Computed values

Task: estimate the PBEsol result for Hf₆ZrSnO₁₆ (Amm2) (remark: doubtful: the reference from which the result counts may be unsound).
Answer: energy of mixing from Hf3ZrO8 and Hf3SnO8 in the I-42m structure 3.597 meV/atom